First-principles data

1. AgSeO4 in P-1: MACE-MPA-0 (machine-learned potential) polycrystalline shear modulus in the Voigt-Reuss-Hill approximation 9.86 GPa, VRH Young's modulus 24.93 GPa, ν (Hill average) 0.264, longitudinal sound speed in the polycrystalline material 2.734 km/s, polycrystalline transverse sound velocity 1.548 km/s, Debye temperature from elastic constants 199.8 K
2. Pb5Te3SSe in Cm: DFT-PBEsol polycrystalline shear modulus in the Voigt-Reuss-Hill approximation 27.48 GPa, VRH Young's modulus 69.17 GPa, ν (Hill average) 0.259, longitudinal sound speed in the polycrystalline material 3.193 km/s, polycrystalline transverse sound velocity 1.822 km/s
3. Sn3GeSi6 in R3m: GFN1-xTB (tight binding) polycrystalline shear modulus in the Voigt-Reuss-Hill approximation 27.16 GPa, VRH Young's modulus 71.95 GPa, elastic constant C11 102.4 GPa, elastic constant C12 48.94 GPa, elastic constant C13 45.46 GPa, elastic constant C33 133.3 GPa
4. Zn4STe3 in I-42m: PET-MAD-S 1.6 (machine-learned potential) polycrystalline shear modulus in the Voigt-Reuss-Hill approximation 25.97 GPa, VRH Young's modulus 66.79 GPa, elastic constant C11 74.63 GPa, elastic constant C12 40.23 GPa, elastic constant C13 41.08 GPa, elastic constant C33 73.74 GPa
5. Ti6IrSb in Pm-3: HISS polycrystalline shear modulus in the Voigt-Reuss-Hill approximation 59.63 GPa, VRH Young's modulus 159.8 GPa, maximum zone-centre phonon frequency ω_max of the modelled cell 370.2 cm^-1, energy relative to the composition-weighted average of Ti3Ir and Ti3Sb in their Pm-3n forms -48.09 meV atom⁻¹, ν (Hill average) 0.340, longitudinal sound speed in the polycrystalline material 5.679 km/s
6. TaRu4Al3 in Pmmm: SevenNet-0 (machine-learned potential) polycrystalline shear modulus in the Voigt-Reuss-Hill approximation 64.59 GPa, VRH Young's modulus 175.6 GPa, ν (Hill average) 0.359, longitudinal sound speed in the polycrystalline material 5.502 km/s, polycrystalline transverse sound velocity 2.577 km/s, Debye temperature from elastic constants 356.5 K
7. InBAl3Sb5 in Imm2: PET-OMat-S (machine-learned potential) polycrystalline shear modulus in the Voigt-Reuss-Hill approximation 27.11 GPa, VRH Young's modulus 69.13 GPa, ν (Hill average) 0.275, hardness (Vickers, empirical estimate) 4.093 GPa, longitudinal sound speed in the polycrystalline material 4.313 km/s, polycrystalline transverse sound velocity 2.401 km/s
8. TiSiO4 in Cmmm: rigid-ion Morse (force field) polycrystalline shear modulus in the Voigt-Reuss-Hill approximation 128.8 GPa, VRH Young's modulus 333.0 GPa, ν (Hill average) 0.293, longitudinal sound speed in the polycrystalline material 10.31 km/s, polycrystalline transverse sound velocity 5.581 km/s, Debye temperature from elastic constants 879.6 K
9. Sr2ZnO3 in Pnma: rigid-ion Morse (force field) polycrystalline shear modulus in the Voigt-Reuss-Hill approximation 41.69 GPa, VRH Young's modulus 107.5 GPa, ν (Hill average) 0.289, longitudinal sound speed in the polycrystalline material 5.090 km/s, polycrystalline transverse sound velocity 2.774 km/s, Debye temperature from elastic constants 375.7 K
10. Cu6In2N in Fm-3m: PET-OMat-S (machine-learned potential) polycrystalline shear modulus in the Voigt-Reuss-Hill approximation 25.33 GPa, VRH Young's modulus 70.61 GPa, elastic constant C11 143.4 GPa, elastic constant C12 94.13 GPa, elastic constant C44 25.81 GPa, ν (Hill average) 0.394
11. GeSn4S5 in R-3m: MACE-MPA-0 (machine-learned potential) polycrystalline shear modulus in the Voigt-Reuss-Hill approximation 22.69 GPa, VRH Young's modulus 60.52 GPa, elastic constant C11 87.97 GPa, elastic constant C12 39.21 GPa, elastic constant C13 52.64 GPa, elastic constant C33 81.83 GPa
12. CsLaTe2 in R3m: PET-OMat-S+D3(BJ) (machine-learned potential) polycrystalline shear modulus in the Voigt-Reuss-Hill approximation 12.88 GPa, VRH Young's modulus 33.11 GPa, elastic constant C11 40.59 GPa, elastic constant C12 17.47 GPa, elastic constant C13 17.53 GPa, elastic constant C33 46.00 GPa
13. BaSr2FeO5 in Immm: PET-OMat-S (machine-learned potential) polycrystalline shear modulus in the Voigt-Reuss-Hill approximation 37.71 GPa, VRH Young's modulus 99.51 GPa, ν (Hill average) 0.319, longitudinal sound speed in the polycrystalline material 5.137 km/s, polycrystalline transverse sound velocity 2.646 km/s, Debye temperature from elastic constants 354.9 K
14. Fe5S4 in I4/m: PET-OMat-S (machine-learned potential) (remark: doubtful: it relaxed to a cell whose proportions differ from the given one's by over 8%) polycrystalline shear modulus in the Voigt-Reuss-Hill approximation 43.86 GPa, VRH Young's modulus 61.91 GPa, elastic constant C11 75.00 GPa, elastic constant C12 31.60 GPa, elastic constant C13 -28.38 GPa, elastic constant C33 44.06 GPa
15. Hf2RhZn in Fm-3m: PET-OMAD-S (machine-learned potential) polycrystalline shear modulus in the Voigt-Reuss-Hill approximation 27.19 GPa, VRH Young's modulus 76.85 GPa, elastic constant C11 169.5 GPa, elastic constant C12 136.9 GPa, elastic constant C44 38.32 GPa, ν (Hill average) 0.413
16. LaPt2AgSi2 in P-3m1: MACE-MPA-0 (machine-learned potential) polycrystalline shear modulus in the Voigt-Reuss-Hill approximation 42.00 GPa, VRH Young's modulus 112.6 GPa, elastic constant C11 205.0 GPa, elastic constant C12 101.8 GPa, elastic constant C13 85.54 GPa, elastic constant C33 135.1 GPa
17. ZrVCr4 in F-43m: MACE-MPA-0 (machine-learned potential) polycrystalline shear modulus in the Voigt-Reuss-Hill approximation 37.85 GPa, VRH Young's modulus 105.1 GPa, maximum zone-centre phonon frequency ω_max of the modelled cell 284.6 cm^-1, energy relative to the composition-weighted average of ZrCr2 and VCr2 in their Fd-3m forms 44.21 meV atom⁻¹, ν (Hill average) 0.389, longitudinal sound speed in the polycrystalline material 5.473 km/s
18. NbCu5 in Cmmm: MACE-MPA-0 (machine-learned potential) polycrystalline shear modulus in the Voigt-Reuss-Hill approximation 34.75 GPa, VRH Young's modulus 97.09 GPa, ν (Hill average) 0.397, longitudinal sound speed in the polycrystalline material 4.847 km/s, polycrystalline transverse sound velocity 2.003 km/s, Debye temperature from elastic constants 286.1 K
19. Y2ZnFe3 in R-3m: PET-OMat-S (machine-learned potential) polycrystalline shear modulus in the Voigt-Reuss-Hill approximation 34.43 GPa, VRH Young's modulus 89.58 GPa, elastic constant C11 147.2 GPa, elastic constant C12 61.58 GPa, elastic constant C13 39.71 GPa, elastic constant C33 110.9 GPa
20. AgInSnTe3Se in P1: MACE-MPA-0+D3(BJ) (machine-learned potential) polycrystalline shear modulus in the Voigt-Reuss-Hill approximation 12.29 GPa, VRH Young's modulus 32.42 GPa, maximum zone-centre phonon frequency ω_max of the modelled cell 201.6 cm^-1, energy relative to the composition-weighted average of AgInSnTe4 and AgInSnSe4 in their I-4 forms 1.470 meV atom⁻¹, ν (Hill average) 0.319, longitudinal sound speed in the polycrystalline material 2.783 km/s
21. InGa2PSb2 in Cm: PET-MAD-S 1.6 (machine-learned potential) polycrystalline shear modulus in the Voigt-Reuss-Hill approximation 29.90 GPa, VRH Young's modulus 75.25 GPa, ν (Hill average) 0.259, hardness (Vickers, empirical estimate) 4.514 GPa, longitudinal sound speed in the polycrystalline material 4.155 km/s, polycrystalline transverse sound velocity 2.371 km/s
22. WTiSiGe3 in Amm2: PET-OMAD-S (machine-learned potential) polycrystalline shear modulus in the Voigt-Reuss-Hill approximation 100.6 GPa, VRH Young's modulus 247.7 GPa, ν (Hill average) 0.231, longitudinal sound speed in the polycrystalline material 5.673 km/s, polycrystalline transverse sound velocity 3.356 km/s, Debye temperature from elastic constants 450.8 K
23. Pd5AgS in P4/mmm: DFT-PBEsol polycrystalline shear modulus in the Voigt-Reuss-Hill approximation 48.19 GPa, VRH Young's modulus 132.3 GPa, elastic constant C11 226.7 GPa, elastic constant C12 167.6 GPa, elastic constant C13 130.4 GPa, elastic constant C33 252.7 GPa
24. AcZn2PAsN3 in Cm: PET-OMat-S (machine-learned potential) polycrystalline shear modulus in the Voigt-Reuss-Hill approximation 25.39 GPa, VRH Young's modulus 67.73 GPa, maximum zone-centre phonon frequency ω_max of the modelled cell 923.7 cm^-1, ν (Hill average) 0.334, longitudinal sound speed in the polycrystalline material 3.915 km/s, polycrystalline transverse sound velocity 1.955 km/s